Calculated properties

Within r2SCAN meta-GGA, KRb5Ag2Br4 [C2/m] (-2.25% uniaxial strain along [100], other dimensions held) is found to have an electron band mass of 0.69 m_0.

Mg4ZnSeTe4 [R3m] was studied in r2SCAN meta-GGA, where its electron band mass equals 0.17 m_0.

Within r2SCAN meta-GGA, 2H delafossite AgAlO2 is found to have an electron band mass of 0.52 m_0.

Ge2SnSSe5 [Cm] was studied in r2SCAN+D3(BJ) (remark: doubtful), where its electron band mass equals 0.32 m_0.

Within r2SCAN meta-GGA, KNaSr2Cl6 [R3] (+1.5% strain applied along the [11-20] axis) is found to have an electron band mass of 0.45 m_0.

Within rVV10, C18H14O2Se2 [P-1] (+3% isotropic strain within the (001) plane) (remark: doubtful) is found to have an electron band mass of 0.94 m_0.

Within HSE06 hybrid DFT, 21H-SiC [P3m1] is found to have an electron band mass of 0.47 m_0. In the lab, SiC (alpha, wurtzite, P63mc) shows an electron mass of 0.6 m_e (300 K).

Within rVV10, CI3F3Si [C2/m] (at 4.5 GPa) is found to have an electron band mass of 0.91 m_0.

BeSe [P63/mmc] (at a pressure of 2 GPa) was studied in GGA-PBEsol, where its electron band mass equals 0.41 m_0.

Within rev-vdW-DF2, SO2 [Aea2] (at a pressure of 0.5 GPa) is found to have an electron band mass of 2.32 m_0.

Within HSE06 hybrid DFT, N-Nb2O5 (biaxially strained by +3% in the (100) plane, cell otherwise fixed) is found to have an electron band mass of 0.73 m_0. In experiments on unstrained Nb2O5 (phase not stated), the electron mass is 3 m_e (density-of-states).

C6H12N3OP [R3m] (at a pressure of 2 GPa) was studied in HSE12s, where its electron band mass equals 0.93 m_0.

Within GGA-PBEsol, Hf3TiO8 [R-3m] (at a pressure of 15 GPa) is found to have an electron band mass of 1.99 m_0.

pyrochlore Ca2Ta2O7 (+0.8% strain applied along the [111] axis) was studied in r2SCAN meta-GGA, where its electron band mass equals 0.71 m_0.

C10H14O4Pt [P-1] (at a pressure of 6 GPa) was studied in DFT-LDA, where its electron band mass equals 1.78 m_0.

Within GGA-PBEsol, Na3BrI2 [Cm] (P1 order) is found to have an electron band mass of 0.37 m_0.

C16H24B2P2 [P-1] was studied in r2SCAN+D3(BJ), where its electron band mass equals 2.12 m_0.

Within r2SCAN meta-GGA, rhodochrosite (MnCO3) [R-3c] (under uniaxial strain of +2% in the [0001] direction, other dimensions fixed) is found to have an electron band mass of 1.43 m_0.

CO2 [P42/mnm] was studied in GLLB-SC, where its electron band mass equals 0.78 m_0.

SrCa2N2 [P-3m1] was studied in GGA-PBEsol, where its electron band mass equals 0.26 m_0.

KLi2LaBi2 [P-3m1] was studied in WC, where its electron band mass equals 0.61 m_0.

Within SCAN, AgAlHfSe4 [I-4] is found to have an electron band mass of 0.74 m_0.

A sheet of Zr2S3Se was studied in GGA-PBEsol, where its electron band mass equals 0.41 m_0.

C5H13Cl3N2Mg [P21] was studied in rVV10, where its electron band mass equals 1.09 m_0.